## C9H6FNO3Te [P-1]
DFT-LDA results
volume: 9.9 Å³ per atom

## VPt3 [#194], spins ferromagnetic
HSE06 hybrid DFT results
net moment: 0.28 μB per atom
expt.: VPt3 (Cu3Au type, Pm-3m): saturation moment per atom 0.0253 μB (atomically ordered)

## wurtz-stannite Cu2HgSiSe4
DFT (PBEsol) results
energy of formation: -0.28 eV per atom

## MgIn2Se2S2 [#5]
HSE06 hybrid DFT results
computed smallest direct gap: 2.351 eV
hole mass (harmonic mean over directions): 0.544 m_e

## Mo2CrN [#194]
DFT-LDA results
remark: doubtful: it includes the strain energy of another functional's geometry
energy of formation: 0.03 eV per atom

## CoCu [R-3m], at 10 GPa
r2SCAN meta-GGA results
volume: 10.7 Å³ per atom

## Ti4Mn2Ir4NiPtAl4 [I-42m]
r2SCAN meta-GGA results
computed band gap: 0.00 eV

## LaCrCl2F4 [#139], +2% biaxial strain in the (001) plane
DFT-LDA results
volume: 22.5 Å³ per atom